crystal & case & theory & remark & segregation energy at the most favourable site relative to the corresponding bulk Al₃Sc site, negative if bound [eV] \\
\hline
interstitially F-doped Σ5 (210)[001] STGB in Al₃Sc (AuCu3 type) & 0.89 solute atoms per nm² & DFT-r2SCAN & not checked against measurements & -1.07 \\